Simulation summary

Task: estimate the GGA-PBEsol result for monoclinic VCo2Li3O6 (space group No. 12).
Answer: formation energy -1.83 eV/atom

Task: estimate the GGA-PBE result for Zr3Mg (space group Pm-3m).
Answer: formation energy 0.02 eV/atom

Q: What does GGA-PBEsol give for Pt2Ag2AlAs (space group P4mm)?
A: The formation energy is -0.22 eV/atom.

Q: What does GGA-PBEsol give for orthorhombic HgCd2BeSe4 (space group No. 25)?
A: The formation energy is -0.48 eV/atom.

Q: What does PW91 give for rhombohedral BiSb3Pb4O14 (space group No. 166) (remark: doubtful: it includes the strain energy of another functional's geometry)?
A: The formation energy is -0.88 eV/atom.

Task: estimate the PET-OMat-S+D3(BJ) (machine-learned potential) result for In4Se3S (space group P3m1).
Answer: formation energy -0.51 eV/atom

Q: What does GGA-PBEsol give for rhombohedral MoTi2ZrN4 (space group No. 160)?
A: The formation energy is -1.52 eV/atom.

Q: What does GGA-PBEsol give for SrMn2As2 (space group P-3m1) (spins ferromagnetic)?
A: The formation energy is -0.43 eV/atom.

Q: What does SCAN give for MoCu (space group P4/nmm) (remark: doubtful: it includes the strain energy of another functional's geometry)?
A: The formation energy is 0.25 eV/atom.

Task: estimate the PBEsol+D3 result for orthorhombic AlGa2SbAs2 (space group No. 44) (remark: doubtful: it includes the strain energy of another functional's geometry).
Answer: formation energy -0.22 eV/atom

Task: estimate the rev-vdW-DF2 result for monoclinic AlIn2Sb3 (space group No. 8) (Cm-ordered, unlike-pair fraction 39%).
Answer: formation energy -0.10 eV/atom

Task: estimate the revTPSS result for Hf2ZrC3 (space group P21/m) (remark: doubtful: it includes the strain energy of another functional's geometry).
Answer: formation energy -1.10 eV/atom

Task: estimate the GGA-PBEsol result for tetragonal CuNaRbBr4 (space group No. 119).
Answer: formation energy -1.04 eV/atom

Task: estimate the DFT-LDA result for tetragonal Nb2MgSrO6 (space group No. 123).
Answer: formation energy -2.91 eV/atom

Q: What does GGA-PBEsol give for Sc2PBr (space group P4/mmm)?
A: The formation energy is -1.01 eV/atom.

Task: estimate the r²SCAN result for rhombohedral Ga2Sc2YN5 (space group No. 160).
Answer: formation energy -1.29 eV/atom

Q: What does GGA-PBE give for Ba2RuNbO6 (space group P4/mmm)?
A: The formation energy is -2.42 eV/atom.

Task: estimate the PET-OMat-S (machine-learned potential) result for tetragonal Co3Ru3TiTa (space group No. 99).
Answer: formation energy -0.20 eV/atom

Q: What does GGA-PBE give for orthorhombic CSi11 (space group No. 25)?
A: The formation energy is 0.11 eV/atom.

Q: What does revPBE+D3 give for trigonal CaSr2O3 (space group No. 164)?
A: The formation energy is -2.95 eV/atom.

Task: estimate the SevenNet-l3i5 (machine-learned potential) result for Ag2PdSiO4 (space group I-4m2).
Answer: formation energy -0.63 eV/atom

Task: estimate the DFT-LDA result for orthorhombic TiSnSrBaO6 (space group No. 47) (remark: doubtful: it includes the strain energy of another functional's geometry).
Answer: formation energy -3.03 eV/atom

Q: What does r2SCAN+D3(BJ) give for orthorhombic In2O3 (space group No. 62) (remark: doubtful: it includes the strain energy of another functional's geometry)?
A: The formation energy is -1.68 eV/atom.
Experimentally, In2O3 (C-M2O3 type, Ia-3) has a formation enthalpy of -926 kJ/mol (298 K).

Q: What does TPSS give for trigonal Al3NiCo2 (space group No. 164) (remark: doubtful: it includes the strain energy of another functional's geometry)?
A: The formation energy is -0.61 eV/atom.

Task: estimate the DFT-LDA result for rhombohedral CuScH2F2 (space group No. 160) (remark: doubtful: it includes the strain energy of another functional's geometry).
Answer: formation energy -1.53 eV/atom

Task: estimate the MACE-MPA-0 (machine-learned potential) result for trigonal CuCo2Ta (space group No. 156).
Answer: formation energy 0.24 eV/atom

Task: estimate the GGA-PBE result for orthorhombic TiSi2O6 (space group No. 21).
Answer: formation energy -2.86 eV/atom

Task: estimate the r²SCAN result for monoclinic Ni3PtSi4 (space group No. 6).
Answer: formation energy -0.53 eV/atom

Q: What does r²SCAN give for orthorhombic ZnSnN2 (space group Pna21)?
A: The formation energy is -0.09 eV/atom.

Task: estimate the rev-vdW-DF2 result for W2Mo2SeTe7 (space group P3m1).
Answer: formation energy -0.17 eV/atom

Task: estimate the GGA-PBEsol result for hexagonal Ru3LaSi2 (space group No. 191) (initial symmetry P6/mmm).
Answer: formation energy -0.63 eV/atom

Q: What does rSCAN give for tetragonal Ni2V (space group No. 139) (remark: doubtful: it includes the strain energy of another functional's geometry)?
A: The formation energy is -0.19 eV/atom.